{"compound": "Cr2MnCo", "space_group": "F-43m, cubic", "method": "r²SCAN", "formation energy [eV/atom]": 0.03}
{"compound": "Y4GePTe2", "space_group": "P2/m", "method": "r2SCAN+rVV10", "formation energy [eV/atom]": -1.64}
{"compound": "PdGa5", "space_group": "I4/mcm, tetragonal", "method": "r²SCAN", "formation energy [eV/atom]": -0.22}
{"compound": "Y5InSe4", "space_group": "I4/m, tetragonal", "method": "r2SCAN+rVV10", "formation energy [eV/atom]": -1.77}
{"compound": "RbKCrS3", "space_group": "C2/c, monoclinic", "method": "r2SCAN+rVV10", "formation energy [eV/atom]": -1.15}
{"compound": "TiVGeC", "space_group": "P63mc", "method": "r²SCAN", "formation energy [eV/atom]": -0.71}
{"compound": "GaMoO4F", "space_group": "P4/nmm, tetragonal", "method": "r²SCAN", "formation energy [eV/atom]": -2.22}
{"compound": "ScZrFe10", "space_group": "Pmmm, orthorhombic", "method": "r²SCAN", "formation energy [eV/atom]": -0.01}